| Formula | Case | Functional | Remark | E(+1/0) − EV in terms of the 4H-SiC valence band edge [eV] |
|---|---|---|---|---|
| a C dangling bond (backed by three Si) near the interface of SiO2 on the polar faces of 4H-SiC (model 3) | 0.9 Å into the 4H-SiC from interface 2, the C face, (000-1), of 4H-SiC against SiO2 | TASK | one site in one model; one charge is only metastable; the same calculation in HSE06 failed its lab check | -0.34 |